DFT results

| formula | symmetry | system | functional | result |
|---|---|---|---|---|
| Ag7TaS6 | Pc | Ti on Ta's site | r2SCAN with HSE06 band edges | transition level above valence band (0/-1) 0.09 eV; transition level below conduction band (0/-1) 1.60 eV |
| monoclinic Al2 In1 P3 | No. 9 | vacant P site, under growth conditions most conducive to the defect, on the 4a site at (0.14, 0.09, 0.39) | r2SCAN with HSE06 band edges | formation energy with Fermi level in mid gap 2.55 eV |